According to r²SCAN, the Mössbauer hyperfine parameters of 121Sb in Gd₃Mg₂Sb₃O₁₄ (space group R3̄m) has a Sb isomer shift relative to InSb of 8.22 mm/s, a nuclear quadrupole coupling constant of antimony of 6.74 mm/s, an EFG tensor eigenvalue V_zz for Sb of -15.4 ×10²¹ V/m² and an electric field gradient asymmetry η at the antimony nucleus of 0.23.
According to r²SCAN+rVV10, the Mössbauer hyperfine parameters of 121Sb in hexagonal K₃Sb has a Sb isomer shift relative to InSb of 0.94 mm/s, a nuclear quadrupole coupling constant of antimony of -1.30 mm/s, an EFG tensor eigenvalue V_zz for Sb of 2.96 ×10²¹ V/m² and an electric field gradient asymmetry η at the antimony nucleus of 0.00.